Computed values

At the harmonic transition-state theory on rev-vdW-DF2 level, the reaction Co(Me-amd)2* → Co(CH3NC(CH3)NCH2)(Me-amd)* + H* on Co/Si-terminated CoSi(100) precovered with 20.5 Co per nm² (1.56 nm² cell, Me-amd: N,N'-dimethylacetamidinate) (remark: this method missed its lab check on clean surfaces' barriers; may be too fast, as any rise to the separated fragments isn't counted) shows a log10 of the forward rate constant in s⁻¹ (200 °C) of 5.4, a log10 of the forward rate constant in s⁻¹ (300 °C) of 6.6, a log10 of the forward rate constant in s⁻¹ (400 °C) of 7.5 and a log10 of the reaction probability per collision from the gas (300 °C) of 0.0.
According to harmonic transition-state theory on optB88-vdW//rev-vdW-DF2, the reaction H2* + Br* → HBr* + H* on Mo(321) precovered with 7.2 Br per nm² (1.11 nm² cell) (remark: the same calculation in rev-vdW-DF2 missed its lab check on clean surfaces' barriers; the barrier may be too high, as the path starts above the reactants' lowest state; the layer rearranges into a higher form than its reference, and a lower one may exist; only an estimate, as no saddle converged) has a log10 of the forward rate constant in s⁻¹ (200 °C, per site at unit coverages) of -14.3, a log10 of the forward rate constant in s⁻¹ (300 °C, per site at unit coverages) of -9.5, a log10 of the forward rate constant in s⁻¹ (400 °C, per site at unit coverages) of -6.1 and a log10 of the backward rate constant in s⁻¹ (300 °C, per site at unit coverages) of -2.6.